Computed values

An O atom (bonded to 3 In; to 3 In and 1 Zn without the defect; 3.18 Å from the defect) at interstitial H (charge -1; as a hydroxyl; nearest metals Ga at 2.5 Å, In at 2.7 Å, Zn at 3.0 Å, In at 3.4 Å and In at 3.5 Å) in non-crystalline InGaZnO4 formed by cooling at 270 kelvin per picosecond was studied in r2SCAN (remark: not checked against measurements; a learned potential made the glass; it may ionize in a larger cell; metals trap two of the electrons, and in HSE06 such forms are almost never as stable as charge +1; without the cell's charged background, about 0.2 eV higher per unit of positive charge; with the core hole its sign may differ), where its initial-state O 1s core-level binding energy shift relative to the O average in the defect-free film equals -0.55 eV and its O 1s binding energy shift without final-state effects, relative to the same atom in the absence of the defect equals -0.85 eV.

a pair of neutral Fe and In atoms in vacuum (lowest electronic state found, classical scattering, repulsive part of the potential, vs. center-of-mass energy) was studied in scalar-relativistic LDA (remark: not checked against measurements), where its momentum transfer cross-section σmt at a collision energy of 100 eV equals 4.31 Å², its momentum transfer cross-section σmt at a collision energy of 300 eV equals 2.67 Å², its momentum transfer cross-section σmt at a collision energy of 1000 eV equals 1.43 Å² and its momentum transfer cross-section σmt at a collision energy of 3000 eV equals 0.769 Å².

Within ωB97M-V//ωB97X-D3(BJ), gaseous Sn(O)H (name: hydridooxotin) (remark: not checked against measurements) is found to have an ionization energy (adiabatic, cation rearranged) of 4.66 eV, a vertical electron affinity of 2.15 eV, an adiabatic electron affinity of 2.28 eV and a VDE of the anion of 2.36 eV.

Within r²SCAN+rVV10 on rev-vdW-DF2 geometries, one Pd atom on free-standing pristine monolayer 1H-TaS2 (remark: this method missed its lab check; noisy, as this method makes the sheet falsely magnetic) is found to have an E_ads at the most favorable site, referenced to the isolated atom, positive for binding of 3.15 eV and a penetration transition-state energy vs. free atom of 0.33 eV.

A surface N atom (bonded to H and Si, and to Hf of the adsorbate; level with the adsorbate-free surface's top heavy atom) beside the adsorbed product of the step N-H* + N-Hf(NH2)3* → (N)2Hf(NH2)2* + NH3 (earlier: HfCl4 binds at N-H and loses Cl as HCl, then NH3 replaces the grafted group's Cl with NH2, releasing HCl (three times)) on β-Si3N4(0001) with 6.0 NH2 and 6.0 NH per nm² (coverage 0.67 per nm²) was studied in r²SCAN on r²SCAN+rVV10 geometries (remark: the product may have lower forms), where its ground-state partial charge on N from Bader analysis equals -1.75 e and its q_Bader(N) with the core hole (hole charge included) equals -1.45 e.

Within transition-state theory on r²SCAN+rVV10, the reaction [C8H17S]* + Hf(NMe2)4 → NMe2* + [C8H17S]Hf(NMe2)3 (Hf(NMe2)4 = tetrakis(dimethylamido)hafnium) at a full inhibitor layer of 1-octanethiol (bound by OctSH → C8H17S* + ½ H2; 6.1 per nm²) on clean Cu(111) surface (1.48 nm² surface unit cell, gas-phase pressure of 10 Pa) (remark: not checked against measurements; a surface atom is drawn up, over an unknown barrier; an inhibitor lifts off the surface, over an unknown barrier; from a constrained structure, not a true saddle; the final products' energy is unknown; with estimated vibrations) is found to have a log10(net TOF / s⁻¹) at 150 °C, without competing reactions of -51.8, a log10(net TOF / s⁻¹) at 250 °C, without competing reactions of -43.0 and a log10(net TOF / s⁻¹) at 350 °C, without competing reactions of -36.9.

Cleavage fracture along a (111) sheet of H_i defects in germanium in Fd-3m (3.58 H atoms/nm² (1 per 2 primitive surface cells), charge-neutral supercell, cleaved between atomic layers 2.46 Å apart) was studied in r²SCAN+rVV10 on r²SCAN geometries (remark: not checked against measurements; may be of another magnetic state; less certain, as the guest may lift the face's reconstruction), where its change in relaxed ideal work of fracture per H atom (energy at the new surface minus that in the bulk, negative if embrittling) equals -2.30 eV, its change in relaxed work of separation ΔW_sep/W_sep,0 relative to the pure crystal equals -50.7 % and its relaxed cleavage energy (sum over both faces) equals 1.278 J/m2.

Within binary-encounter-Bethe (BEB) theory on Hartree-Fock orbitals with an ωB97M-V threshold, gaseous CF2Cl2 (name: dichlorodifluoromethane) is found to have a total electron-impact ionization cross section at the peak of 8.79 Å².